Relaxed structures from a DFT study of Ge on Al's site at the Sb core of the 90° Shockley partial in AlSb (F-43m)

They can include metastable forms and reference structures, such as a clean host or a free molecule. Learned potentials proposed many of the starting structures, and made any amorphous part.

The defect in the dipole's cell (Al287GeSb288, charge +1), relaxed in r2SCAN:
576
Lattice="21.3824 -21.4636 0.0156 23.9224 21.4636 -0.0279 0 0 17.4789" pbc="T T T"
Sb 22.249 -18.339 0.013
Al 24.751 -17.434 0.015
Sb 24.638 -14.758 0.01
Al 19.62 -13.839 0.013
Sb 11.963 -11.175 0.031
Sb 19.569 -11.162 0.009
Al 22.099 -10.275 0.008
Sb 22.13 -7.597 0.009
Sb 29.622 -7.621 0
Al 32.133 -6.763 0.022
Al 9.371 -6.665 0.019
Al 17.098 -6.688 0.001
Al 24.655 -6.701 0.005
Sb 32.189 -4.083 0.021
Sb 9.279 -3.988 0.02
Sb 24.784 -4.02 0.004
Al 4.176 -3.119 0.015
Al 19.795 -3.125 0.001
Al 27.31 -3.116 -0.005
Sb 20.169 -0.465 -0.003
Al 1.233 0.452 0.026
Sb 23.031 3.126 -0.002
Sb 38.595 3.101 0
Sb 15.637 3.259 -0.008
Al 25.565 4.041 -0.002
Al 18.129 4.079 0.003
Al 41.14 4.065 0.011
Sb 18.203 6.734 0.007
Sb 25.686 6.715 0.001
Sb 33.316 6.665 0.033
Al 20.702 7.614 0.001
Al 28.219 7.607 0.006
Sb 13.215 10.247 -0.014
Sb 20.726 10.282 0.006
Sb 28.263 10.286 0.003
Al 15.718 11.113 0.028
Al 23.228 11.187 -0.003
Al 30.793 11.184 0.016
Sb 23.188 13.863 -0.006
Sb 30.77 13.867 -0.001
Al 18.183 14.666 -0.008
Al 25.698 14.761 -0.009
Sb 25.583 17.437 -0.019
Al 20.549 18.309 -0.016
Sb 3.782 -0.453 0.094
Al 8.662 0.43 0.063
Al 33.302 3.97 0.059
Sb 15.692 13.775 0.073
Al 34.708 -3.292 0.213
Al 15.099 0.671 0.318
Sb 35.237 -0.674 0.728
Al 12.734 0.66 1.402
Sb 37.875 -0.674 1.933
Sb 13.325 -3.89 2.02
Al 13.264 -6.593 2.118
Sb 31.345 -0.501 2.129
Al 26.474 0.466 2.107
Sb 11.941 3.168 2.058
Al 7.07 4.075 2.141
Al 14.386 4.146 2.15
Al 9.478 7.628 2.12
Sb 18.503 -18.323 2.197
Al 21.02 -17.413 2.2
Sb 20.881 -14.742 2.195
Sb 28.368 -14.727 2.17
Al 15.8 -13.883 2.199
Al 23.397 -13.852 2.193
Sb 15.746 -11.181 2.191
Sb 23.349 -11.178 2.189
Sb 30.83 -11.183 2.167
Al 33.349 -10.367 2.182
Al 18.299 -10.278 2.198
Al 25.859 -10.277 2.19
Al 10.69 -10.227 2.213
Sb 33.337 -7.717 2.188
Sb 18.333 -7.589 2.203
Sb 25.884 -7.605 2.187
Sb 10.71 -7.516 2.201
Al 20.88 -6.702 2.195
Al 28.396 -6.726 2.182
Sb 5.494 -3.993 2.208
Sb 21.013 -4.021 2.2
Sb 28.494 -4.046 2.18
Al 38.259 -3.321 2.191
Al 31.005 -3.183 2.202
Al 15.972 -3.066 2.16
Al 23.557 -3.113 2.184
Al 8.021 -3.04 2.244
Sb 23.915 -0.445 2.167
Al 19.047 0.444 2.217
Al 42.8 0.47 2.156
Sb 4.607 3.115 2.183
Sb 19.299 3.117 2.189
Sb 26.84 3.131 2.171
Ge 37.183 3.913 2.193
Al 21.807 4.027 2.188
Al 29.415 4.007 2.179
Sb 37.143 6.642 2.185
Sb 21.926 6.702 2.187
Sb 29.501 6.694 2.185
Sb 14.452 6.788 2.185
Al 16.964 7.603 2.193
Al 24.437 7.616 2.187
Al 32.05 7.577 2.231
Sb 16.974 10.26 2.209
Sb 24.481 10.294 2.185
Sb 32.088 10.28 2.202
Al 19.469 11.156 2.191
Al 27 11.197 2.186
Sb 19.429 13.826 2.191
Sb 26.978 13.878 2.181
Al 21.921 14.737 2.181
Al 29.503 14.789 2.186
Sb 21.802 17.413 2.169
Al 24.292 18.326 2.165
Sb 23.934 21 2.173
Al 35.83 -6.869 2.3
Sb 16.552 -0.448 2.255
Al 5.106 0.459 2.253
Sb 34.515 3.057 2.323
Sb 35.792 -4.213 2.427
Sb 7.707 -0.368 2.413
Al 33.801 0.435 2.67
Sb 12.775 -0.405 3.935
Al 38.897 0.433 4.221
Sb 14.509 -7.516 4.34
Al 12.168 -3 4.264
Sb 27.594 -0.455 4.33
Sb 41.488 -0.46 4.275
Al 30.098 0.459 4.259
Sb 15.555 3.109 4.313
Al 10.74 4.114 4.267
Al 41.131 4.052 4.329
Sb 10.722 6.771 4.293
Al 20.548 18.33 4.345
Sb 22.259 -18.334 4.385
Al 24.762 -17.431 4.386
Sb 24.633 -14.762 4.379
Sb 17.08 -14.743 4.388
Al 27.134 -13.867 4.371
Al 19.617 -13.85 4.38
Sb 11.964 -11.184 4.383
Sb 19.571 -11.174 4.377
Sb 27.079 -11.201 4.371
Al 22.1 -10.284 4.374
Al 29.584 -10.332 4.357
Al 14.491 -10.224 4.37
Sb 29.575 -7.677 4.367
Sb 22.134 -7.607 4.373
Al 32.095 -6.9 4.373
Al 17.075 -6.655 4.385
Al 24.654 -6.703 4.37
Al 9.452 -6.539 4.391
Sb 32.089 -4.263 4.364
Sb 39.484 -4.105 4.406
Sb 17.172 -3.967 4.394
Sb 24.779 -4.027 4.365
Sb 9.485 -3.809 4.394
Al 4.148 -3.131 4.382
Al 19.763 -3.105 4.381
Al 27.3 -3.129 4.361
Sb 3.779 -0.461 4.376
Al 15.275 0.424 4.412
Al 1.256 0.462 4.357
Al 22.713 0.457 4.389
Sb 23.046 3.125 4.368
Sb 30.676 3.093 4.383
Sb 38.562 3.119 4.366
Sb 8.243 3.254 4.358
Al 18.056 4.005 4.365
Al 25.581 4.037 4.358
Sb 18.169 6.68 4.376
Sb 25.702 6.718 4.364
Sb 33.31 6.653 4.447
Al 13.216 7.637 4.366
Al 20.674 7.581 4.37
Al 28.235 7.621 4.366
Al 35.853 7.566 4.407
Sb 13.208 10.286 4.373
Sb 20.711 10.254 4.37
Sb 28.289 10.31 4.366
Al 15.727 11.102 4.402
Al 23.213 11.17 4.37
Al 30.823 11.232 4.378
Sb 15.712 13.753 4.446
Sb 23.177 13.846 4.366
Sb 30.838 13.935 4.364
Al 18.184 14.686 4.386
Al 25.685 14.748 4.362
Sb 25.563 17.422 4.352
Sb 20.157 -0.445 4.453
Al 33.293 3.956 4.542
Al 34.51 -3.315 4.606
Al 8.825 0.664 4.697
Sb 34.01 -0.691 5.152
Al 11.185 0.651 5.781
Sb 31.35 -0.674 6.313
Sb 11.913 3.164 6.434
Sb 30.833 -11.186 6.542
Sb 15.774 -11.143 6.549
Al 13.26 -6.594 6.547
Sb 13.316 -3.888 6.538
Al 30.955 -3.307 6.537
Sb 37.9 -0.503 6.473
Al 26.459 0.483 6.539
Al 42.775 0.458 6.468
Sb 26.826 3.145 6.55
Al 14.407 4.033 6.511
Al 21.795 4.014 6.548
Sb 14.437 6.702 6.532
Al 9.485 7.617 6.495
Al 24.435 7.601 6.549
Sb 26.967 13.858 6.545
Al 21.92 14.744 6.548
Al 29.489 14.762 6.544
Sb 21.803 17.425 6.535
Al 24.295 18.338 6.536
Sb 23.952 21.016 6.509
Sb 18.447 -18.336 6.559
Al 20.981 -17.431 6.562
Sb 20.865 -14.756 6.57
Sb 28.366 -14.72 6.572
Al 23.384 -13.866 6.566
Al 15.805 -13.826 6.571
Sb 23.335 -11.191 6.563
Al 18.317 -10.262 6.561
Al 25.846 -10.294 6.553
Al 33.342 -10.336 6.574
Al 10.694 -10.234 6.575
Sb 33.334 -7.684 6.584
Sb 18.352 -7.584 6.553
Sb 25.863 -7.625 6.557
Sb 10.71 -7.523 6.569
Al 35.84 -6.856 6.64
Al 28.376 -6.764 6.554
Al 20.894 -6.7 6.557
Sb 28.443 -4.098 6.555
Sb 5.467 -4.027 6.557
Sb 21.027 -4.026 6.551
Al 38.222 -3.193 6.566
Al 7.982 -3.064 6.559
Al 23.57 -3.117 6.553
Al 15.929 -3.034 6.601
Sb 23.939 -0.453 6.562
Al 4.893 0.449 6.604
Al 18.834 0.451 6.621
Sb 4.602 3.125 6.561
Sb 19.273 3.108 6.554
Al 29.386 4.037 6.551
Al 37.248 4.041 6.597
Al 7.074 4.083 6.571
Sb 21.919 6.693 6.553
Sb 29.49 6.717 6.559
Sb 37.196 6.717 6.571
Al 16.941 7.574 6.561
Al 32.033 7.609 6.608
Sb 16.965 10.237 6.584
Sb 24.477 10.28 6.552
Sb 32.082 10.302 6.57
Al 19.466 11.131 6.557
Al 26.997 11.179 6.551
Sb 19.439 13.798 6.556
Sb 35.809 -4.2 6.719
Sb 7.379 -0.445 6.655
Sb 34.733 3.084 6.714
Sb 16.223 -0.364 6.77
Al 35.469 0.497 7.029
Sb 11.152 -0.432 8.295
Al 11.797 -3.029 8.625
Al 39.154 0.447 8.608
Al 30.353 0.456 8.615
Al 10.751 4.098 8.633
Al 27.126 -13.821 8.743
Sb 27.092 -11.157 8.741
Al 14.5 -10.252 8.74
Al 22.096 -10.277 8.748
Al 29.605 -10.289 8.726
Sb 14.542 -7.562 8.709
Sb 22.129 -7.598 8.748
Sb 29.622 -7.62 8.74
Al 17.099 -6.686 8.742
Al 24.654 -6.701 8.744
Sb 39.475 -4.129 8.724
Sb 17.229 -4.011 8.735
Sb 24.783 -4.021 8.743
Al 19.796 -3.124 8.74
Al 27.309 -3.116 8.735
Sb 20.17 -0.464 8.736
Sb 27.764 -0.454 8.66
Sb 41.655 -0.469 8.688
Al 22.695 0.461 8.722
Sb 8.306 3.117 8.725
Sb 23.032 3.126 8.736
Sb 30.695 3.115 8.712
Sb 38.587 3.092 8.748
Sb 15.638 3.259 8.732
Al 25.568 4.04 8.735
Al 41.11 4.049 8.734
Al 18.13 4.079 8.742
Sb 18.203 6.734 8.747
Sb 25.687 6.715 8.74
Sb 10.715 6.751 8.678
Al 13.221 7.595 8.715
Al 20.702 7.615 8.74
Al 28.219 7.605 8.747
Sb 13.215 10.247 8.725
Sb 20.726 10.282 8.746
Sb 28.264 10.285 8.742
Al 23.228 11.187 8.737
Sb 23.188 13.863 8.733
Sb 30.771 13.867 8.738
Al 18.182 14.669 8.731
Al 25.698 14.761 8.731
Sb 25.582 17.438 8.721
Al 20.547 18.311 8.723
Sb 22.238 -18.339 8.751
Al 24.743 -17.435 8.754
Sb 24.636 -14.759 8.75
Sb 17.074 -14.738 8.756
Al 19.607 -13.843 8.755
Sb 11.959 -11.165 8.765
Sb 19.567 -11.164 8.751
Al 32.133 -6.761 8.762
Al 9.371 -6.666 8.758
Sb 32.192 -4.081 8.761
Sb 9.279 -3.988 8.758
Al 4.174 -3.118 8.754
Sb 3.779 -0.453 8.833
Al 8.662 0.429 8.803
Al 1.228 0.453 8.766
Al 33.291 3.958 8.84
Sb 33.323 6.659 8.779
Al 35.863 7.593 8.754
Al 15.718 11.113 8.768
Al 30.794 11.184 8.758
Sb 15.692 13.775 8.814
Al 34.712 -3.285 8.955
Al 15.099 0.671 9.058
Sb 35.245 -0.672 9.477
Al 12.735 0.659 10.141
Sb 37.891 -0.664 10.674
Sb 13.326 -3.887 10.759
Al 26.472 0.466 10.847
Sb 11.942 3.167 10.797
Sb 18.482 -18.32 10.935
Al 20.999 -17.416 10.939
Sb 20.875 -14.744 10.935
Sb 28.366 -14.728 10.91
Al 15.756 -13.876 10.938
Al 23.391 -13.854 10.932
Sb 15.753 -11.177 10.93
Sb 23.347 -11.18 10.929
Sb 30.829 -11.184 10.906
Al 33.348 -10.367 10.922
Al 18.296 -10.273 10.937
Al 25.857 -10.279 10.929
Sb 33.337 -7.717 10.927
Sb 18.335 -7.586 10.942
Sb 25.883 -7.606 10.927
Sb 10.71 -7.512 10.94
Al 20.88 -6.7 10.934
Al 28.395 -6.726 10.921
Al 13.264 -6.59 10.857
Sb 5.493 -3.992 10.947
Sb 21.014 -4.02 10.939
Sb 28.493 -4.048 10.919
Al 38.258 -3.309 10.931
Al 31.002 -3.182 10.941
Al 15.973 -3.064 10.9
Al 23.557 -3.112 10.924
Sb 31.341 -0.504 10.868
Sb 23.913 -0.445 10.906
Al 42.794 0.477 10.894
Sb 4.6 3.114 10.923
Sb 19.301 3.118 10.928
Sb 26.837 3.13 10.91
Al 37.174 3.904 10.936
Al 21.809 4.027 10.927
Al 29.41 4.005 10.92
Al 7.065 4.074 10.88
Al 14.387 4.146 10.889
Sb 37.135 6.621 10.921
Sb 21.927 6.702 10.926
Sb 29.502 6.693 10.925
Sb 14.453 6.788 10.924
Al 9.477 7.627 10.86
Al 16.964 7.603 10.932
Al 24.438 7.615 10.926
Sb 16.974 10.26 10.948
Sb 24.482 10.293 10.925
Sb 32.09 10.28 10.941
Al 19.469 11.158 10.93
Al 27.001 11.197 10.925
Sb 19.428 13.828 10.93
Sb 26.979 13.878 10.92
Al 21.92 14.739 10.92
Al 29.503 14.79 10.926
Sb 21.8 17.413 10.908
Al 24.289 18.329 10.905
Sb 23.928 21.001 10.912
Al 10.692 -10.221 10.953
Al 35.83 -6.866 11.04
Al 8.021 -3.041 10.983
Sb 16.553 -0.447 10.995
Al 19.048 0.444 10.957
Al 5.103 0.459 10.992
Al 32.052 7.575 10.971
Sb 34.533 3.038 11.064
Sb 35.795 -4.212 11.166
Sb 7.704 -0.369 11.152
Al 33.785 0.456 11.397
Sb 12.775 -0.405 12.674
Al 12.168 -3 13.004
Sb 41.489 -0.462 13.016
Al 30.093 0.461 12.996
Al 38.906 0.456 12.976
Al 10.739 4.114 13.005
Sb 10.722 6.77 13.032
Sb 22.247 -18.334 13.125
Al 24.753 -17.433 13.127
Sb 24.631 -14.763 13.117
Sb 17.071 -14.749 13.114
Al 19.605 -13.853 13.116
Al 27.132 -13.868 13.11
Sb 11.961 -11.176 13.127
Sb 19.57 -11.176 13.114
Sb 27.078 -11.202 13.11
Al 22.098 -10.285 13.113
Al 29.582 -10.333 13.097
Al 14.489 -10.22 13.103
Sb 29.574 -7.678 13.106
Sb 22.133 -7.608 13.112
Sb 14.509 -7.513 13.079
Al 32.094 -6.901 13.112
Al 17.075 -6.652 13.124
Al 24.653 -6.704 13.109
Al 9.453 -6.54 13.132
Sb 32.089 -4.264 13.101
Sb 39.482 -4.102 13.145
Sb 17.172 -3.966 13.133
Sb 24.778 -4.028 13.104
Sb 9.485 -3.809 13.134
Al 4.146 -3.131 13.121
Al 19.763 -3.104 13.121
Al 27.298 -3.129 13.1
Sb 3.776 -0.46 13.116
Sb 27.59 -0.456 13.07
Al 1.252 0.462 13.096
Al 22.714 0.457 13.129
Sb 15.556 3.11 13.052
Sb 23.046 3.125 13.109
Sb 30.662 3.095 13.13
Sb 38.562 3.117 13.106
Sb 8.242 3.254 13.096
Al 18.057 4.005 13.104
Al 25.581 4.037 13.099
Al 41.104 4.039 13.083
Sb 18.17 6.68 13.115
Sb 25.703 6.718 13.104
Al 13.216 7.637 13.105
Al 20.674 7.581 13.109
Al 28.235 7.62 13.105
Al 35.864 7.579 13.105
Sb 13.208 10.286 13.112
Sb 20.711 10.254 13.109
Sb 28.29 10.31 13.105
Al 15.727 11.102 13.141
Al 23.213 11.17 13.109
Al 30.824 11.232 13.115
Sb 23.177 13.847 13.104
Sb 30.839 13.936 13.104
Al 18.183 14.689 13.126
Al 25.685 14.748 13.101
Sb 25.562 17.423 13.091
Al 20.547 18.332 13.086
Sb 20.157 -0.444 13.193
Al 15.276 0.424 13.152
Al 33.278 3.944 13.239
Sb 33.319 6.648 13.18
Sb 15.712 13.753 13.185
Al 34.509 -3.312 13.342
Al 8.825 0.664 13.436
Sb 34.004 -0.69 13.877
Al 11.185 0.651 14.52
Sb 31.349 -0.675 15.047
Sb 37.899 -0.503 15.216
Al 42.775 0.458 15.205
Sb 11.913 3.164 15.173
Al 14.407 4.033 15.25
Al 9.485 7.617 15.234
Sb 18.446 -18.336 15.303
Al 20.981 -17.432 15.312
Sb 20.864 -14.757 15.304
Sb 28.365 -14.721 15.311
Al 23.384 -13.867 15.304
Al 15.805 -13.827 15.293
Sb 23.335 -11.191 15.302
Sb 30.833 -11.187 15.281
Sb 15.774 -11.143 15.283
Al 18.316 -10.262 15.296
Al 25.846 -10.295 15.293
Al 33.341 -10.336 15.313
Al 10.695 -10.235 15.313
Sb 33.333 -7.684 15.323
Sb 18.352 -7.584 15.291
Sb 25.862 -7.625 15.296
Sb 10.71 -7.524 15.313
Al 28.375 -6.765 15.293
Al 20.894 -6.7 15.295
Al 13.26 -6.594 15.285
Sb 28.442 -4.099 15.293
Sb 5.467 -4.027 15.296
Sb 21.027 -4.026 15.29
Sb 13.316 -3.888 15.278
Al 30.954 -3.308 15.274
Al 38.221 -3.193 15.307
Al 7.982 -3.064 15.299
Al 23.57 -3.118 15.292
Al 15.929 -3.034 15.341
Sb 23.939 -0.454 15.303
Al 4.892 0.449 15.343
Al 26.459 0.482 15.279
Sb 4.602 3.125 15.297
Sb 19.273 3.108 15.294
Sb 26.823 3.144 15.295
Al 21.795 4.014 15.288
Al 29.382 4.037 15.29
Al 37.246 4.04 15.306
Al 7.073 4.083 15.309
Sb 14.437 6.702 15.271
Sb 21.919 6.693 15.293
Sb 29.489 6.717 15.299
Sb 37.195 6.716 15.286
Al 16.941 7.574 15.3
Al 24.435 7.601 15.288
Al 32.033 7.609 15.329
Sb 16.966 10.237 15.323
Sb 24.477 10.28 15.291
Sb 32.082 10.302 15.308
Al 19.466 11.131 15.296
Al 26.997 11.179 15.289
Sb 19.439 13.799 15.294
Sb 26.967 13.858 15.284
Al 21.921 14.744 15.287
Al 29.489 14.762 15.283
Sb 21.804 17.424 15.274
Al 24.295 18.338 15.275
Sb 23.952 21.016 15.252
Al 35.839 -6.855 15.378
Sb 7.379 -0.445 15.394
Al 18.834 0.451 15.361
Sb 34.731 3.081 15.428
Sb 35.807 -4.199 15.456
Sb 16.223 -0.365 15.51
Al 35.463 0.495 15.754
Sb 11.152 -0.432 17.034
Al 30.36 0.454 17.349
Sb 14.541 -7.565 17.448
Al 11.797 -3.029 17.365
Sb 27.768 -0.453 17.4
Sb 41.659 -0.469 17.429
Al 39.151 0.426 17.359
Al 10.752 4.098 17.371
Sb 10.715 6.752 17.417
Sb 17.084 -14.73 17.482
Al 27.128 -13.82 17.482
Sb 27.093 -11.157 17.48
Al 14.502 -10.256 17.472
Al 29.606 -10.29 17.465
Sb 39.477 -4.131 17.463
Sb 17.228 -4.013 17.475
Al 22.695 0.461 17.463
Sb 8.306 3.118 17.463
Sb 30.703 3.114 17.454
Al 13.222 7.595 17.455
Al 35.855 7.577 17.455
